{"compound": "CoSi2 growth by thermal ALD from the tetramethylethylenediamine complex Co(tmeda)Cl2 followed by SiH4 on a CoSi2(110) surface terminated by both Co and Si", "system": "doses: 10 Pa for 2 s then 100 Pa for 10 s, with 5 s purges, tmeda: tetramethylethylenediamine", "method": "a mean-field microkinetic model on rev-vdW-DF2 (worse than guessing on published processes)", "remark": "this model missed its lab check; growth from the precursor alone may be false; the model has no sink for the precursor's carbon, so any that stays limits growth; some by-products' volatility is assumed; saturation is unsure, as dense layers rebuild the surface; rests on which adsorbates are assumed to crowd each other; a dose's limit may be the assumed depth at some temperatures", "onset temperature of the ALD window in a scan from 50 to 400 °C [°C]": 250}
{"compound": "AB-type Ni-on-Ni(111) thermal ALD (A = Ni(acac)2, B = HCOOH)", "system": "doses: 10 Pa for 2 s then 100 Pa for 10 s, with 5 s purges, acac: acetylacetonate", "method": "a mean-field microkinetic model on rev-vdW-DF2 (worse than guessing on published processes)", "remark": "this model missed its lab check; may miss an oxide, with no Hubbard U; the model has no sink for the precursor's carbon, so any that stays limits growth; the precursor may go on decomposing, so the real window may end far lower; the film may be impure", "onset temperature of the ALD window in a scan from 50 to 400 °C [°C]": 325}